DFT results

## an O vacancy near the interface of Hf0.5Zr0.5O2/SiO2 on Si(001), 1.1 Å into the amorphous Hf0.5Zr0.5O2 from interface 2, the first interface of SiO2 with Hf0.5Zr0.5O2, at a site bonded to 1 Hf + 2 Zr
DFT-r2SCAN results
remark: one site in one model; not converged with the cell's size; a lower structure may be missing; the same calculation in HSE06 missed its lab check
effective correlation energy U (charge +1): 0.11 eV

## N_O near the a-HfO2/a-In3GaZn2O8 interface, d = 0.5 Å from interface 1 into a-In3GaZn2O8, first shell 1 Ga / 1 Hf / 1 Zn
HISS results
remark: one site in one model; includes a wider rearrangement of the stack; the same calculation in HSE06 missed its lab check
effective correlation energy U (charge 0): 0.91 eV

## oxygen vacancy (V_O) in the vicinity of the β-Ga2O3(010)/amorphous SiO2 interface, 5.3 Å from interface 1 on the β-Ga2O3 side, 3-fold Ga-coordinated site
TASK results
remark: one site in one model; the same calculation in HSE06 missed its lab check
effective correlation energy U (charge +1): -0.46 eV

## amorphous indium zinc oxide (In:Zn = 2:1 in atomic ratio) with interstitial oxygen, site where it relaxes to a peroxide ion in the 0 charge state, with one O coordinated to In at 2.11 and 2.23 Å and the other to Zn at 1.97 Å and In at 2.20 Å
HSE06 (relaxed in HSE06) results
remark: a learned potential made the glass; not checked against measurements, and a related check on crystals missed; one site in one model; includes a lasting rearrangement of the glass
effective correlation energy U: -0.52 eV

## interstitial H in the near-interface region of the Al2O3/In0.5Ga0.5As(110) system, 0.3 Å into the amorphous Al2O3 from interface 2, the lower (110) face of In0.5Ga0.5As against Al2O3, bonded to 1 As at charge +1, bonded to 1 As at charge -1
TASK results
remark: one site in one model; includes a wider rearrangement of the stack; the same calculation in HSE06 missed its lab check
effective correlation energy U (charge 0): 0.76 eV

## N_O near the a-Al2O3/a-InGa3Zn2O8 interface, 2.5 Å deep in the a-InGa3Zn2O8 layer measured from interface 1, bonded to 2 Ga and 2 Zn
DFT-r2SCAN results
remark: one site in one model; includes a wider rearrangement of the stack; not converged with the cell's size; an unsure charge correction; the same calculation in HSE06 missed its lab check
effective correlation energy U (charge +4): -0.97 eV
effective correlation energy U (charge +3): -0.03 eV
effective correlation energy U (charge +2): 0.48 eV
effective correlation energy U (charge +1): -0.70 eV

## a Si vacancy near the interface of Si4O5N2 on Si(001), 0.6 Å into the Si from interface 2, at a site bonded to 2 O + 2 Si
DFT-HSE06 results
remark: one site in one model; a nearby site is lower; a lower state of another sort isn't counted; the defect moves or rebonds away from this site; includes a wider rearrangement of the stack; its rebonding leaves an atom further out short of a bond; this method missed its lab check
effective correlation energy U (charge -1): -0.11 eV

## In on Hf's site near the interface of amorphous HfO2 on amorphous InGaZnO4, 0.4 Å into the amorphous HfO2 from interface 1, at a site bonded to 6 O
TASK results
remark: one site in one model; includes a wider rearrangement of the stack; involves a charge at which the stack's own anions bond to each other; not converged with the cell's size; the same calculation in HSE06 missed its lab check
effective correlation energy U (charge 0): -0.16 eV

## an N vacancy near the interface of SiO2 on Si3N4 (model 2), 4.9 Å into the amorphous Si3N4 from interface 2, at a site bonded to 3 Si
TASK results
remark: one site in one model; the carrier is trapped on other atoms nearby; its rebonding leaves an atom further out short of a bond; the same calculation in HSE06 missed its lab check
effective correlation energy U (charge +2): -0.74 eV

## Al vacancy close to the Al0.25Ga0.75N(0001)/Al2O3 interface, 6.0 Å deep in Al0.25Ga0.75N from interface 1, the Ga-polar (0001) face of Al0.25Ga0.75N in contact with Al2O3, 4-fold N coordinated
DFT-r2SCAN results
remark: one site in one model; the same calculation in HSE06 missed its lab check
effective correlation energy U (charge -1): 0.44 eV
effective correlation energy U (charge -2): 0.43 eV

## interstitial C near the interface of nitrided SiO2 on the polar faces of 4H-SiC, 1.8 Å into the amorphous SiO2 from interface 1, the Si face, (0001), of 4H-SiC against nitrided SiO2, bonded to 1 C + 1 H at charge +2, bonded to 1 C + 2 Si at charge -2
TASK results
remark: one site in one model; the defect moves or rebonds away from this site; not converged with the cell's size; the same calculation in HSE06 missed its lab check
effective correlation energy U (charge -1): -0.11 eV

## interstitial O in the near-interface region of the HfO2/GaN(0001) system, 0.3 Å into the GaN from interface 1, the Ga face, (0001), of GaN against HfO2, bonded to 1 Ga + 1 N at charge 0, bonded to 1 Ga + 2 Hf at charge -2
HISS results
remark: one site in one model; the defect moves or rebonds away from this site; its depth differs with its charge; the same calculation in HSE06 missed its lab check
effective correlation energy U (charge -1): -1.67 eV

## Si on Hf's site near the interface of monoclinic HfO2(001) on amorphous SiO2, 0.4 Å into monoclinic HfO2 from interface 2, site bonded to 7 O
DFT-r2SCAN results
remark: one site in one model; includes a wider rearrangement of the stack; not converged with the cell's size; the same calculation in HSE06 missed its lab check
effective correlation energy U (charge -1): -0.30 eV

## interstitial O near the interfaces of the HfO2/SiO2 stack on Si(001), interface 1 (upper (001) face of Si, against SiO2), 0.6 Å deep in Si, 2 bonded Si neighbours when charged 0, 2 when charged -2
TASK results
remark: one site in one model; its rebonding leaves an atom further out short of a bond; the defect moves or rebonds away from this site; not converged with the cell's size; its depth differs with its charge; the same calculation in HSE06 missed its lab check
effective correlation energy U (charge -1): -2.05 eV

## As vacancy near the pseudomorphic In0.5Ga0.5As/InP(001) interface, at a depth of 6.6 Å in the In0.5Ga0.5As from interface 1, with 2 Ga + 2 In as nearest neighbors
TASK results
remark: one site in one model; the defect moves or rebonds away from this site; not converged with the cell's size; the same calculation in HSE06 missed its lab check
effective correlation energy U (charge -2): -0.17 eV

## O interstitial in amorphous InGaZnO4, at a site where it rests at charge 0 as a peroxide ion, with O bonded to Ga at 2.00 Å, Zn at 2.28 Å, and O bonded to Ga at 1.93 Å, Zn at 2.14 Å, In at 2.43 Å
DFT-r2SCAN results
remark: a learned potential made the glass; not checked against measurements, and a related check on crystals missed; a single hole may be bound too weakly; one site in one model
effective correlation energy U: 0.02 eV

## interstitial oxygen near the interface of SiO2 with Si0.75Ge0.25(001) pseudomorphically strained to Si, 0.8 Å into the Si0.75Ge0.25 from interface 2, 2 Si neighbours at charge 0, 2 Si at charge -2
DFT-HSE06 results
remark: one site in one model; its rebonding leaves an atom further out short of a bond; this method missed its lab check
effective correlation energy U (charge -1): -3.92 eV

## a Ge vacancy near the interface of SiO2 on relaxed Si0.25Ge0.75(001), 6.1 Å into the Si0.25Ge0.75 from interface 2, at a site bonded to 3 Ge + 1 Si
HISS results
remark: one site in one model; not converged with the cell's size; the same calculation in HSE06 missed its lab check
effective correlation energy U (charge 0): 0.16 eV

## an N vacancy near the interface of Al2SiO5 on GaN(0001), 0.8 Å into the GaN from interface 2, the N face, (000-1), of GaN against Al2SiO5, at a site bonded to 3 Ga + 1 Si
HISS results
remark: one site in one model; includes a wider rearrangement of the stack; the same calculation in HSE06 missed its lab check
effective correlation energy U (charge +2): -0.09 eV
effective correlation energy U (charge +1): 2.79 eV
effective correlation energy U (charge 0): 0.24 eV
effective correlation energy U (charge -1): 0.55 eV

## O_i point defect near the interface of a-Al2O3 on a-In3GaZn2O8, 2.4 Å inside amorphous In3GaZn2O8 from interface 1, 2×Ga + 1×O bonding in charge state +2, 2×Ga + 1×Zn in charge state -2
TASK results
remark: one site in one model; the defect moves or rebonds away from this site; not converged with the cell's size; its depth differs with its charge; the same calculation in HSE06 missed its lab check
effective correlation energy U (charge -1): -0.49 eV

## N_O near the a-Al2O3/a-InGaZnO4 interface, d = 0.6 Å from interface 2 into a-InGaZnO4, first shell 1 Al / 1 Ga / 1 In
TASK results
remark: one site in one model; not converged with the cell's size; the same calculation in HSE06 missed its lab check
effective correlation energy U (charge 0): 0.68 eV

## O vacancy near the interface of SiO2 deposited on the polar faces of Al0.25Ga0.75N, depth 1.4 Å in a-SiO2 from interface 2 with the N face (000-1) of Al0.25Ga0.75N, site with 2 Si neighbours
DFT-HSE06 results
remark: one site in one model; not converged with the cell's size; this method missed its lab check
effective correlation energy U (charge +1): -1.14 eV

## O_i point defect near the interface of a-ZrO2 on a-Al2O3, d = 5.3 Å from interface 1 into a-ZrO2, bonding: 3 Zr (q = +2), 3 Zr (q = -2)
DFT-HSE06 results
remark: one site in one model; its depth differs with its charge; this method missed its lab check
effective correlation energy U (charge 0): 2.19 eV

## an As vacancy near the interface of pseudomorphic In0.5Al0.5As on In0.5Ga0.5As(001), 3.7 Å into the In0.5Ga0.5As from interface 1, at a site bonded to 2 Ga + 2 In
DFT-r2SCAN results
remark: one site in one model; not converged with the cell's size; the same calculation in HSE06 missed its lab check
effective correlation energy U (charge 0): -0.04 eV
effective correlation energy U (charge -1): 0.40 eV